DFT results

PBEsol on HSE06 geometries run on monoclinic ZrO2, sulfur atom occupying an oxygen lattice site (S_O), charge -1, spin 1/2, on the O site with 3 Zr at a mean 2.09 Å, about C1 symmetry, nucleus: Zr with 7 O at 2.06 to 2.30 Å, 5.63 Å from the atom with the most spin (remark: hardly checked against measurements for such a metal; the orbital term is left out, and may be large; the isotropic part lacks core polarization) finished: ⁹¹Zr dipolar hyperfine term T (A∥ = a_iso + 2T) = 0.45 MHz
HSE06 run on HfO2 in Pca21, Zr on Hf's site next to a vacancy of O, charge +1, spin 1/2, on the O site with 3 Hf at a mean 2.10 Å, about C1 symmetry, nucleus: Zr with 6 O at 2.11 to 2.21 Å, part of the defect and with the most spin (remark: the electron may be partly the host's own; the isotropic part lacks core polarization) finished: ⁹¹Zr dipolar hyperfine term T (A∥ = a_iso + 2T) = -15.4 MHz
DD-PBE0 on HSE06 geometries run on ordered Hf0.5Zr0.5O2 in Pc, monoclinic, scandium atom occupying a hafnium lattice site adjacent to hydrogen in an interstitial position (Sc_Hf–H_i), polar orthorhombic phase, Hf and Zr in alternate (001) planes, charge +1, spin 1/2, about C1 symmetry, nucleus: Zr with 7 O at 2.02 to 2.28 Å, 2.28 Å from the atom with the most spin (remark: the isotropic part lacks core polarization) finished: ⁹¹Zr dipolar hyperfine term T (A∥ = a_iso + 2T) = 0.32 MHz
DD-PBE0 on HSE06 geometries run on alpha-Al2O3, zirconium atom occupying an aluminum lattice site adjacent to hydrogen in an interstitial position (Zr_Al–H_i), charge -1, spin 1/2, about C1 symmetry, nucleus: Zr with 1 H at 1.77 Å and 6 O at 2.07 to 2.22 Å, part of the defect and with the most spin (remark: hardly checked against measurements for such a metal; the orbital term is left out, and may be large; the isotropic part lacks core polarization) finished: ⁹¹Zr dipolar hyperfine term T (A∥ = a_iso + 2T) = 25.0 MHz